{"compound": "Al12Co4Y3", "space_group": "P6_3/mmc", "method": "r²SCAN", "mean Y Bader volume [Å³]": 15.3, "mean Co Bader volume [Å³]": 26.9, "mean Al Bader volume [Å³]": 11.9}
{"compound": "Na3Ba7Rh2", "space_group": "Cmmm", "method": "r²SCAN", "mean Na Bader volume [Å³]": 56.7, "mean Ba Bader volume [Å³]": 46.1, "mean Rh Bader volume [Å³]": 45.0}